## beryllium gold iodide (BeAu₂I₄) (I4₁/a)
an optimally tuned hybrid (PBE-based, with a spin-orbit correction) results
computed optimally tuned hybrid-functional separation between the lowest direct gap and the fundamental gap: 0.00 eV

## terbium ruthenium phosphide (TbRu₂P₂) (I4/mmm)
DFT (PBE) results
E_form: -1.04 eV/atom

## GaAs containing 10^17 Be atoms/cm³, grown at 1000 °C and anion richness 0.6 (0 = anion-poor, 1 = anion-rich)
HSE (33% exact exchange) with charged-cell correction results
acceptor level EA: 0.0205 eV

## potassium gold sulfide (KAuS₂) (P4/mbm)
r2SCAN+rVV10 results
E_form: -0.69 eV/atom

## HfO2: polar orthorhombic HfO2 with 5 H added, in charge state +1, structure d65b38
PBEsol results
E − E_start: -0.43 eV

## Zn2NF (Pna21)
HSE06 hybrid DFT results
computed band gap Eg: 2.44 eV
experiment: Zn2NF (phase not stated): band gap = 2.8 eV

## Br₂InScSe (Pnma)
G₀W₀@r2SCAN results
computed Eg^G₀W₀: 2.84 eV

## rubidium lead fluoride (RbPb₂F₅) (I4/mcm)
r2SCAN meta-GGA results
crystal density: 6.48 g/cc
ΔE vs. competing phases: 56 meV per atom
energy of cohesion: 3.94 eV/atom

## calcium beryllium zinc arsenide (Ca₃Be₄Zn₂As₆) (P-3m1)
DD-r2SCANH with spin-orbit coupling results
DD-r2SCANH minimum direct gap minus fundamental gap: 0.98 eV

## In3TaS4 (I-43m)
HSE06 hybrid DFT results
computed band gap Eg: 2.56 eV

## bismuth iridium tungsten oxide (BiIrWO₆) (Pna2₁), Nb at the W position
r2SCAN meta-GGA results
width of the acceptor-related luminescence band at room temperature: 0.35 eV
Huang-Rhys factor of the defect: 3.8

## AsNThZn (P4/nmm)
HSE06+D3 results
computed band gap Eg: 0.88 eV